Computed values

Crystal & Symmetry & Method & Calculated E$_{gap}$ [eV] \\
\hline
Sr$_3$Sc$_2$O$_5$Te & P4/mmm, no. 123 & B3PW91 & 3.63 \\